Calculated properties

## MnMg2BaSe4 (space group #11), neutral Ba vacancy, 32-atom supercell, referenced to the pure elements
DFT (PBEsol) results
E_form: 4.93 eV

## IrRh3Ge4 (space group #6), neutral interstitial C, 32-atom supercell, referenced to the pure elements
PET-OMat-S (machine-learned potential) results
E_form: 2.31 eV

## NiCo3P4 (space group #6), neutral P vacancy (next to 4 Co and 2 Ni), 32-atom supercell, referenced to the pure elements
HSE06 hybrid DFT results
remark: doubtful: it includes the strain energy of another functional's geometry
E_form: 0.71 eV

## Mg5ZnO6 (space group P4/mmm), neutral Zn-on-Mg antisite (site 1 of 3), 48-atom cell, from the pure elements
PET-OMAD-S (machine-learned potential) results
E_form: 2.80 eV

## Sc4As3Se (space group #221), neutral Se interstitial, 32-atom supercell, referenced to the pure elements
SevenNet-l3i5 (machine-learned potential) results
E_form: 2.91 eV

## Ba2SrNBi (space group #123), neutral interstitial Li, 30-atom supercell, referenced to the pure elements
r2SCAN meta-GGA results
remark: doubtful
E_form: 0.98 eV

## NiTaSi (space group #189), neutral Si vacancy (next to 3 Ni and 6 Ta), 27-atom supercell, referenced to the pure elements
DFT (PBEsol) results
E_form: 3.09 eV

## Cd4HgZnS6 (space group P3m1), neutral Cd vacancy (site 4 of 4), 36-atom cell, from the pure elements
DFT (PBEsol) results
E_form: 3.73 eV

## Zn3Cd5S7Se (space group #156), neutral Cd vacancy (site 3 of 5), 48-atom supercell, referenced to the pure elements
r2SCAN+D4 results
remark: doubtful: it includes the strain energy of another functional's geometry
E_form: 4.39 eV

## AlRh2Mg (space group #123), neutral antisite Al on the Mg sublattice, 32-atom supercell, referenced to the pure elements
HSE06 hybrid DFT results
remark: doubtful: it includes the strain energy of another functional's geometry
E_form: -1.56 eV

## BiCu7O12 (space group #204), neutral O vacancy, 40-atom supercell, referenced to the pure elements
BEEF-vdW results
remark: doubtful: it includes the strain energy of another functional's geometry
E_form: 0.63 eV

## Ti6Hf2C5 (space group #8), neutral antisite Ti on the Hf sublattice (4-fold site), 26-atom supercell, referenced to the pure elements
PET-OMat-S (machine-learned potential) results
E_form: -0.04 eV

## Al5GaN6 (space group #38), neutral N vacancy (site 5 of 6), 48-atom supercell, referenced to the pure elements
r2SCAN meta-GGA results
E_form: 5.92 eV

## Pd5ScS (space group #123), neutral antisite Sc on the Pd sublattice (12-fold site), 28-atom supercell, referenced to the pure elements
HSE06 hybrid DFT results
remark: doubtful: it includes the strain energy of another functional's geometry
E_form: 0.43 eV

## Bi2Au3Mg8 (space group #65), neutral Au vacancy (12-fold site), 26-atom supercell, referenced to the pure elements
DFT (PBEsol) results
E_form: 1.05 eV

## RaHN (space group #107), neutral N vacancy, 24-atom supercell, referenced to the pure elements
PET-MAD-S 1.6 (machine-learned potential) results
E_form: 0.97 eV